Simulation summary

Calculations on an O atom (neighbours Ga at 1.85 Å (which has 4 O), Ga at 1.93 Å (5 O), In at 2.09 Å (4 O)) in InGaZnO4 (amorphous) (defect-free, melt-quenched sample 7, broadened by 1 eV, energy scale aligned to the experimental peak of ZnO) with LAK with a full core hole on r²SCAN geometries (remark: such values missed their lab check; a learned potential made the glass) yield an O K-edge absorption threshold (taken at a cross-section of 0.25 Mb) of 532.05 eV, an intensity-weighted mean energy of the O K-edge absorption (528–548 eV) of 538.56 eV, an energy of the 1st of 2 peaks in the oxygen K-edge X-ray absorption spectrum of 534.7 eV and an O K-edge photoabsorption peak location (no. 2 of 2) of 546.8 eV.